DFT results

tetragonal Cs4SnCl6 (P4/mnc) | r²SCAN+rVV10 | volume per atom 36 Å^3/atom
monoclinic LiAg2SbS3 (Cc) | r²SCAN+rVV10 | ΔEf -0.5 eV per atom
omega-titanium | r2SCAN | density 4.67 g/cm^3 | energy relative to competing phases 6 meV/atom | E_coh 4.68 eV per atom | Fermi-level density of states 0.74 per eV per atom; vs measured: Ti (P63/mmc): cohesive energy 470 kJ/mol, or 4.87 eV per atom (heat of atomisation); Ti (α, hexagonal close-packed, P63/mmc): density 4.51 g/cm³ (298 K)
orthorhombic LiNi3O4 (Cmmm) | HSE06 | computed bandgap energy 1.6 eV
hexagonal Zr6NiSn2 (P-62m), non-spin-polarized | r2SCAN | B0 116 GPa
cubic ZrTi2Nb (Fm-3m) | PBE | volume per atom 19 Å^3/atom
orthorhombic Zr5TiNi3 (Fmmm) | r2SCAN | width of the central 80% of the occupied Ni d states 2.04 eV
rhombohedral CsUS3 (R-3) | r²SCAN+rVV10 | shear modulus G 10 GPa | E-modulus 26 GPa